With MACE-MPA-0 (machine-learned potential), we obtain for Co$_{6}$FePt in P4/mmm a bulk modulus of 189 GPa. Calculations on N$_{2}$OSiTi in Cc with SevenNet-0+D3(BJ) (machine-learned potential) yield a bulk modulus of 86 GPa. With PET-OMat-S (machine-learned potential), we obtain for L12 Ag3Au in Pm-3m a bulk modulus of 97 GPa. Calculations on chalcopyrite CuGaTe2 in I-42d with WC yield a bulk modulus of 56 GPa. Measurements on it find a bulk modulus of 44 GPa (chalcopyrite).